DFT results

hexagonal Al3ZrC3 [P-6m2] by r²SCAN -> compression modulus 191 GPa
cubic AlRe3 [Pm-3n] by GGA-PBE -> crystal density 16.41 g/cm³, E_hull (compound itself excluded from the hull) 236 meV atom⁻¹, crystal binding energy relative to isolated atoms 6.69 eV atom⁻¹, N(EF) 0.66 per eV per atom
hexagonal ZnNi3CaGe [P-62m] by r²SCAN -> V/N 14.7 A^3/atom
FeBr3 [R-3] by r²SCAN+rVV10 -> magnetic moment 0.00 μB/atom
tetragonal HgNaCsTe2 [I-4m2] by r²SCAN -> magnetic moment 0.00 μB/atom
monoclinic MnCa2O3 [C2/m] by r²SCAN+U -> V/N 12.8 A^3/atom
orthorhombic CaPoF6 [Pmn21] by HSE -> ΔHf -2.93 eV atom⁻¹
orthorhombic Li2KF3 [Immm] by HSE -> calculated bandgap energy 9.53 eV